Computed values

Sn2NiSr (Cmcm, #63) | GGA-PBEsol | smallest principal value of the phonon-limited resistivity tensor at room temperature 19.88 μΩ cm | ratio of the resistivity along the least conductive direction to that along the most conductive 1.62 | phonon-limited electrical resistivity at 77 K from the Ziman formula 5.43 μΩ cm | temperature coefficient of resistivity (TCR) due to electron-phonon scattering at room temperature 0.35 % per K | electron momentum relaxation time at room temperature (Drude model) 9.6 fs | plasma frequency (PBEsol) 4.43 eV